Simulation summary

Q: What does PBEsol give for NaAg2TlSe2 (11-20) (space group P-3m1, No. 164) (8.9 Å slab)?
A: The ionization potential is 4.44 eV.

Q: What does r2SCAN+D4 give for Rb2TeCl2Br4 (101) (space group I4/m, No. 87) (12.2 Å slab)?
A: The ionization potential is 6.22 eV.

Q: What does PBEsol give for the (100) surface of GaAl2As3 (space group Pmn21) (10.0 Å film)?
A: The ionization potential is 5.23 eV.

Task: estimate the PBEsol result for Fr2NaFeCl6 (110) (space group Fm-3m, No. 225) (7.3 Å slab).
Answer: ionization potential 6.01 eV

Task: estimate the BEEF-vdW result for In2Al2PSb3 (010) (space group Cm, No. 8) (4.4 Å slab).
Answer: ionization potential 5.34 eV

Q: What does HSE06 give for the (100) surface of CsLiCdTe2 (space group I-4m2) (9.2 Å film)?
A: The ionization potential is 5.34 eV.

Q: What does HSEsol give for MgZn3SSe3 (11-20) (space group P3m1, No. 156) (7.9 Å slab)?
A: The ionization potential is 6.69 eV.

Task: estimate the N12-SX result for Mg2SnSiP4 (100) (space group I-4, No. 82) (8.7 Å slab).
Answer: ionization potential 5.17 eV